First-principles data

C15H11BrO3S [P-1, No. 2] was studied in r²SCAN+rVV10, where its [1−1−1]-direction electron mass equals 1.9 m_e. Within r²SCAN+U, Li4CoCrO6 [C2, No. 5] is found to have an electron effective mass me* along the b direction of 3.2 m_e, an effective electron mass at 7° to the a* axis of 3.9 m_e and an effective mass mn* for electrons 7° away from the c axis of 7.5 m_e. W3MoTe6Se2 [P-6m2, No. 187] was studied in r²SCAN+rVV10, where its ab-plane effective electron mass equals 0.45 m_e. Within DFT-r2SCAN, Rb3AmV2O8 [P-3m1, No. 164] is found to have an ab-plane effective electron mass of 16 m_e. Sr3Sc2Bi4 [C2/m] was studied in r²SCAN+rVV10, where its electron effective mass me* along the b direction equals 1.7 m_e, its electron mass 7° off the ab-plane normal equals 2.7 m_e and its effective electron mass at 7° to the a direction equals 6.9 m_e. Within DFT-r2SCAN, Ac(OH)2Cl [P21/m, No. 11] is found to have an electron m* at 4° relative to [101] of 0.44 m_e and an electron mass transverse to that direction of 0.39 m_e. Within DFT-r2SCAN, NaTlZn2F6 [P4/mmm] is found to have an ab-plane effective electron mass of 0.61 m_e and an electron m* (∥ c) of 0.59 m_e. Pb2CuO2IBr [Cm, No. 8] was studied in r²SCAN+rVV10, where its electron effective mass me* along the b direction equals 0.75 m_e, its effective mass mn* for electrons 2° away from the c axis equals 0.92 m_e and its effective electron mass at 2° to the a* axis equals 1.5 m_e. Within r²SCAN+rVV10, Na2CaHgSb2 [Pmc21, No. 26] is found to have a me*[100] of 0.080 m_e, an electron m* (∥ c) of 0.11 m_e and an electron effective mass me* along the b direction of 0.24 m_e. Within r²SCAN+rVV10, C6H4Br2S [P21/c, No. 14] is found to have an electron effective mass me* along the b direction of 3.4 m_e, an electron m* at 7° relative to [10−1] of 9.4 m_e and an electron m* at 3° relative to [101] of 20 m_e. Na2WF6 [P42/mnm] was studied in r²SCAN+U, where its ab-plane effective electron mass equals 21 m_e. Within r²SCAN+rVV10, NaSrYCl6 [P-31c, No. 163] is found to have an ab-plane effective electron mass of 1.7 m_e and an electron m* (∥ c) of 4.4 m_e.